First-principles data

With PBE+D2, we obtain for monoclinic ordered InAl2.5Ga0.5NAs3 in Cm a calculated bandgap of 0.0 eV.
Calculations on hawleyite (CdS) with DFT (LDA) yield a hole conductivity effective mass (directional harmonic mean) of 0.233 m0 and a Γ-point frequency of the computational cell's topmost phonon branch of 302.1 cm⁻¹. Measurements on CdS (wurtzite, P63mc) find a hole mass of 0.8 m_e.